Calculated properties

Crystal & Case & Functional & Remark & Nuclear quadrupole coupling constant C_Q of ⁷¹Ga [MHz] & Asymmetry parameter η of the electric field gradient tensor \\
\hline
amorphous Ga2O3 & Ga atom (bonded to 5 O; 3.71 Å from the defect) at interstitial H (charge -1; as H on metal; nearest metals Ga at 1.6 Å, Ga at 1.8 Å, Ga at 2.8 Å, Ga at 2.8 Å and Ga at 3.0 Å) & DFT-r2SCAN & such values missed their lab check; a learned potential made the glass; usually not the lowest form at this charge; includes a lasting rearrangement of the glass & -18.2 & 0.86 \\